Simulation summary

Calculations on AlCGd₃ (Pm3̄m) (biaxially strained by -1.2% in the (001) plane) with optB88-vdW+U+SOC yield a mean density of states in a window of roughly ±0.2 eV centred on EF of 0.513 states/eV per atom, a largest on-site spin moment of 6.863 μB and a maximum absolute m_orb over all atomic sites of 0.006 μB.